DFT results

- Cu₂ZnCl₄ (space group I4̄2m, tetragonal): GFN1-xTB (tight binding) volume 23.5 Å³/atom
- Nb3W2Mo3 (space group Immm), +1% biaxial strain in the (001) plane: r2SCAN meta-GGA density of states within about 0.2 eV of the Fermi level 0.452 states/eV per atom, energy relative to the unstrained cell 4.085 meV/atom, mean in-plane stress, positive in tension 3.808 GPa